tetragonal zirconium copper arsenide Zr2CuAs4 [P-4m2], V_As^{0} (site 2 of 3), 28-atom cell, from the pure elements / SG4 (remark: doubtful: it includes the strain energy of another functional's geometry) / energy of formation 0.84 eV
W2CoPt [I4/mmm], (100) surface, 7.5 Å film / HSE03+SOC / calculated band gap 0.00 eV
tetragonal Ru-Pt-Ni-Al compound RuPt2Ni2Al5 [P4mm], Sn_Al (site 2 of 5), 20% Sn / HISS / N(E) within ~0.4 eV of EF 0.255 states/eV per atom
tetragonal CdK2GeSe4 [I-42m] / DFT-r2SCAN / calculated minimum direct band gap 2.252 eV
Ti3Co5 [Cmmm], W substituting for Ti (10-fold site), 1 in 12 / DFT-r2SCAN (remark: doubtful) / N(E) within ~0.4 eV of EF 0.641 states/eV per atom / DOS spin polarization near EF 15.85 % / total spin moment ms of the cell 10.86 μ_B / largest single-site spin moment (m_max) 1.597 μ_B
rock-salt ScSe [Fm-3m], (110) surface, 21.0 Å film / DFT-r2SCAN / N(E) within ~0.2 eV of EF 0.630 states/eV per atom
PdAuBi6 [R-3], neutral Au-on-Pd antisite, 32-atom cell / DFT-PBEsol / N(E) within ~0.4 eV of EF 0.485 states/eV per atom
monoclinic Ti-Pt-Cu-Al compound TiPt2CuAl2(110) [P2/m], 3.8 Å film / DFT-r2SCAN / workfunction 4.28 eV